First-principles data

[r2SCAN meta-GGA] YNi4Si(110) surface (space group Cmmm) (remark: on the YNi side of (110), nearest to Ni): barrier to splitting adsorbed N2 in r2SCAN = 1.46 eV, transition-state energy for splitting N2 in r2SCAN = -0.44 eV, energy of N2's fragments side by side in r2SCAN = -1.16 eV
[r2SCAN meta-GGA] Tm2Ru2Sn(201) surface (space group P4/mbm) (remark: on (201), next to Ru, Sn and Tm): barrier to splitting adsorbed N2 in r2SCAN = 1.81 eV, barrier to splitting gaseous N2 in r2SCAN = 0.36 eV, energy of N2's fragments side by side in r2SCAN = -0.07 eV, transition-state energy for splitting N2 in r2SCAN = 0.36 eV